DFT results

When a surface O atom (bonded to 2 H and Al; donating an H bond to Br, donating an H bond to O; 0.1 Å above the adsorbate-free surface's top heavy atom) beside reacted HBr (split into Br (with no bond to the surface) and H (on O)) on (10-10) surface of AlN with one OH group bound to each outermost aluminum atom and one hydrogen atom to each outermost nitrogen atom (coverage 1.08 per nm²) is calculated with r²SCAN ΔSCF on r²SCAN+rVV10 geometries (remark: its lab check passed, but had no case like this; the surface is metastable, as it has a lower form; other products may be lower), the O 1s core ionization energy (relative to the vacuum level of the surface with no adsorbate, calibrated using one experimental peak) is 538.45 eV.
When one Ar atom in amorphous Y2O3 network (at one cell's bottleneck, in a ring of 5 Y and 5 O atoms, centred 1.61 Å from the nearest atom of the undisturbed glass, closest contact Ar to O 2.66 Å) is calculated with r²SCAN on r²SCAN+rVV10 geometries (remark: not checked against measurements; a learned potential made the glass; bonds of the glass change; one of the path's saddles is unconfirmed, so the barrier may be too low; a lower path may be missing), the permeation activation energy E_P (maximum along the most favorable pathway through the glass, measured from the free gas) is 3.96 eV and the bottleneck energy of the easiest diffusion path through the glass, relative to the most stable site is 2.42 eV.
When Cu on Ce's site in ceria (CeO2) [Fm-3m] is calculated with r²SCAN with HSE06 band edges (remark: this method missed its lab check on levels), the zero-phonon line for electron capture in charge state +2 is 1.98 eV, the relaxation energy for electron capture in charge state +2 is 0.61 eV, the mean energy of the phonons coupled to electron capture by a center of charge +2 is 59 meV, the lower limit of the Huang-Rhys parameter for electron capture at q = +2 is 10.4, the classical energy barrier to non-radiative electron capture by the defect in charge state +2 is 0.76 eV and the FWHM at 300 K of the luminescence from electron capture by a centre of charge +2 is 0.50 eV.
We ran harmonic transition-state theory on rev-vdW-DF2 on the reaction SiH2I2* → SiH2I* + I* on Si-terminated tetragonal MoSi2(112) precovered with 9.7 CO per nm² (1.24 nm² cell) (remark: this method missed its lab check on clean surfaces' barriers; the surface itself rearranges; the layer rearranges into a lower form than its reference; an adsorbed state may be short-lived; the layer has a lower arrangement that the search missed; the barrier may be too high, as the path starts above the reactants' lowest state; counts from the reactant's rearranged layer; the top may be too high, as its layer is in a higher form than the reactant's; may include a further rebuilding of the surface) and found that its log10(k_f/s⁻¹) at 200 °C is -9.9, its log10(k_f/s⁻¹) at 300 °C is -6.1 and its log10(k_f/s⁻¹) at 400 °C is -3.4.